r2SCAN meta-GGA gives orthorhombic La3Ni4P4 (Immm, orthorhombic) (remark: the crystal is unstable) a −ΔE for reaction with Mg(s) of 0.56 eV per Mg atom.